{"compound": "In2Te5 (diindium pentatelluride)", "space_group": "C2/m", "system": "(10-1) facet", "method": "r²SCAN+rVV10", "surface energy σ [J m-2]": 0.22}
{"compound": "In3GeO6", "space_group": "R-3", "method": "DFT (r2SCAN)", "volume [Å³/atom]": 12.8}
{"compound": "Bi2GaSe4", "space_group": "R-3m", "method": "optB88-vdW", "total magnetic moment per atom [Bohr magnetons per atom]": 0.00}
{"compound": "Ag2CdSiSe4", "space_group": "I-42m", "method": "r²SCAN+rVV10", "density [g/cc]": 5.52, "decomposition energy (negative if stable) [meV per atom]": 30, "E_coh per atom [eV atom⁻¹]": 3.32}
{"compound": "BaScO3", "space_group": "Pm-3m", "method": "DFT (r2SCAN)", "ΔH_f [eV atom⁻¹]": -3.06}
{"compound": "AgBiOTe", "space_group": "P4/nmm", "method": "DFT (r2SCAN)", "ΔH_f [eV atom⁻¹]": -0.62}
{"compound": "Hf6InN", "space_group": "R-3", "method": "DFT (r2SCAN)", "density [g/cc]": 12.68, "decomposition energy (negative if stable) [meV per atom]": 67, "E_coh per atom [eV atom⁻¹]": 6.22, "electronic density of states at the Fermi level N(E_F) [per eV per atom]": 0.74}
{"compound": "Hf4AlN2", "space_group": "Cmcm", "method": "DFT-PBEsol", "ΔH_f [eV atom⁻¹]": -1.21}
{"compound": "Y4AlSe3", "space_group": "I4/mmm", "method": "DFT (r2SCAN)", "volume [Å³/atom]": 24.9}
{"compound": "defect chalcopyrite cadmium indium telluride", "method": "r²SCAN+rVV10", "ΔH_f [eV atom⁻¹]": -0.47}
{"compound": "GaTi8N4", "space_group": "I4/m", "method": "DFT (r2SCAN)", "ΔH_f [eV atom⁻¹]": -1.38}
{"compound": "BaCaO2", "space_group": "Pnma", "method": "DFT (r2SCAN)", "G [GPa]": 39, "Young's modulus (Y) [GPa]": 101}
{"compound": "Ag2CuSbTe4", "space_group": "I-42m", "system": "(211) surface", "method": "DFT (r2SCAN)", "surface energy σ [J m-2]": 0.24}
{"compound": "(0001) Zr5Sb3S surface", "space_group": "P63/mcm", "method": "r²SCAN+rVV10", "surface energy σ [J m-2]": 1.40}
{"compound": "(11-20) ordered ZnTe0.25Se0.75 surface", "space_group": "R3m", "method": "r²SCAN+rVV10", "surface energy σ [J m-2]": 0.47}
{"compound": "CuAlTeSe", "space_group": "I212121", "method": "DFT (r2SCAN)", "volume [Å³/atom]": 24.4}